Calculated properties

Sr$_4$Zn$_2$SbP$_3$ in Cm, No. 8 | PBEsol | E$_{mix}$ (ref. Sr$_2$ZnSb$_2$ and Sr$_2$ZnP$_2$, both Ibam) 24.39 meV atom⁻¹